Calculated properties

crystal & system & theory & remark & net Al deposition per ALD cycle at 100 °C [atoms/nm²] & net Ru deposition per ALD cycle at 100 °C [atoms/nm²] \\
\hline
thermal ALD of RuAl on Al-terminated RuAl(100) from Ru(acac)2(CO)2, then Al(CH3)3, then H2 & doses: 10 Pa for 2 s then 100 Pa for 10 s then 100 Pa for 10 s, with 5 s purges, acac: acetylacetonate & a mean-field microkinetic model on optB88-vdW//rev-vdW-DF2 (worse than guessing on published processes) & this model missed its lab check; the model has no sink for the precursor's carbon, so any that stays limits growth; saturation is unsure, as dense layers rebuild the surface; no growth of RuAl, with solid C favoured; that may be false, as this functional puts deposition too far uphill & 0.00 & 0.00 \\